First-principles data

WCrMo (Fmm2)
functional: GGA-PBEsol
calculated band gap: 0.00 eV

Pb3MgSe2Te2 (R3m), (10-10)-plane biaxial strain: +2%, cell clamped out of plane
functional: GGA-PBEsol
calculated smallest direct gap: 0.615 eV

Sc3In2N5 (C2/m)
functional: GGA-PBEsol
lattice constant a: 10.57 Å
lattice constant b: 3.229 Å
lattice constant c: 7.876 Å
density: 6.160 g/cm³
mean distance to the nearest neighbour: 2.231 Å
β of the conventional cell: 119.4 °

Ti3Mg5 (Pmmm), constrained to the Ti3In5 lattice
functional: AM05
net moment: 0.15 μB/atom

InTi2C (R3m)
functional: GGA-PBEsol
volume: 14.7 Å³/atom

LaTlSSe (P-6m2), on the lattice of YTlSSe
functional: GGA-PBEsol
remark: without LO-TO splitting
top optical phonon: 279 cm-1

tetragonal SRO (I4/mcm), under uniaxial strain of -2% in the [001] direction
functional: MACE-MPA-0 (machine-learned potential)
energy relative to the unstrained cell: 1.948 meV/atom
uniaxial stress, positive in tension: -2.558 GPa

YZnGa (P63mc), pressure: 12 GPa
functional: r²SCAN
remark: without LO-TO splitting
top optical phonon: 255 cm-1

MgO (magnesia) (Fm-3m), under uniaxial strain of -0.8% in the [110] direction
functional: r²SCAN
energy relative to the unstrained cell: 0.623 meV/atom
uniaxial stress, positive in tension: -2.706 GPa

Ba2SrSc (F-43m)
functional: GGA-PBEsol
lowest optical phonon at the zone centre (negative if imaginary): 75.76 cm⁻¹
electron-phonon coupling constant λ: 0.406
electrons' mean free path at 300 K: 3.215 nm

CdZn3Se3Te (P3m1)
functional: Stillinger-Weber (force field)
elastic constant C44: 22.62 GPa
Poisson's ratio (Hill average): 0.315
longitudinal speed of sound in a polycrystal: 4.354 km/s
transverse speed of sound in a polycrystal: 2.265 km/s
elastic Debye temperature: 257.3 K

TaNb5Si4 (P4/m)
functional: r2SCAN+D3(BJ)
energy of formation: -0.74 eV/atom

VWS2Te2 (P-6m2)
functional: rVV10
lowest optical phonon at the zone centre (negative if imaginary): 30.70 cm⁻¹

Sr5SeS3Te (Cm)
functional: r²SCAN
remark: without LO-TO splitting
top optical phonon: 228 cm-1

Hf3InB (Pm-3m)
functional: optPBE-vdW
energy of formation: -0.35 eV/atom

Ga5N2As3 (R3m), at 12 GPa
functional: MACE-MPA-0 (machine-learned potential)
volume: 16.4 Å³/atom

TaNbPdNi (P4mm)
functional: GGA-PBEsol
remark: without LO-TO splitting
top optical phonon: 226 cm-1

Ta2GeSi3 (P4/nmm), on the lattice of W2GeSi3
functional: GGA-PBEsol
resistivity from phonons at 300 K (in the basal plane): 7.917 μΩ cm
resistivity from phonons at 300 K (along c): 10.08 μΩ cm
electron-phonon coupling constant λ: 0.250
electrons' mean free path at 300 K: 15.34 nm
measured: unstrained TaGe0.5Si1.5 (alloy, P6222): resistivity 73 μΩ cm (298 K)

CaCoCu2O4 (P4/mmm)
functional: HSE
remark: doubtful: the cells may be in different spin or electronic states, so their differences needn't come from the stated change
net moment: 0.62 μB/atom

GeSb2Se2Te2 (R-3m), +2% biaxial strain in the (10-10) plane, other dimensions held
functional: GGA-PBEsol
density of states within about 0.2 eV of the Fermi level: 0.112 states/eV per atom
energy relative to the unstrained cell: 8.482 meV/atom
mean in-plane stress, positive in tension: 2.429 GPa

GaAlPAs (R3m), -2% uniaxial strain along [0001]
functional: GGA-PBEsol
volume: 21.2 Å³/atom

Sr2SeI2 (P-3m1), constrained to the Sr2TeI2 lattice
functional: r2SCAN+D4
calculated band gap: 3.43 eV

Ti2Pt2NiCuAl2 (P-4m2), under uniaxial strain of -2% in the [001] direction
functional: GGA-PBEsol
mean transverse strain: 0.959 %

TiMoCu6 (P4/mmm)
functional: PET-OMat-S (machine-learned potential)
remark: without LO-TO splitting
top optical phonon: 276 cm-1

In2Ga2AlSb5 (R3m)
functional: MVS
calculated band gap: 1.01 eV

Bi4SOSe2Cl4 (Cm)
functional: HSE06+D3(BJ)
hole mass (harmonic mean over directions): 0.929 m_e
highest zone-centre vibration of the computed cell: 475.4 cm⁻¹

HgMn3S2Te2 (Cm)
functional: GGA-PBEsol
lattice constant a: 26.73 Å
lattice constant b: 4.134 Å
lattice constant c: 7.064 Å
density: 5.834 g/cm³
mean distance to the nearest neighbour: 2.455 Å
β of the conventional cell: 93.06 °

Tl3BiSe4 (I4/mmm)
functional: GGA-PBEsol
volume: 27.2 Å³/atom

BeZnTe2 (R3m), +3% equibiaxial strain in (0001)
functional: GGA-PBEsol
volume: 26.1 Å³/atom

Cu2HgSnSe2Te2 (Fmm2), under uniaxial strain of -0.5% in the [010] direction
functional: r²SCAN
longest distance from Cu to its first shell of neighbours: 2.559 Å
mean transverse strain: 0.159 %

SrNbO3 (R-3c)
functional: r²SCAN
refractive index at 193 nm: 1.908
extinction coefficient at 193 nm: 1.526

Ti4CN3 (R-3m)
functional: r²SCAN
calculated band gap: 0.00 eV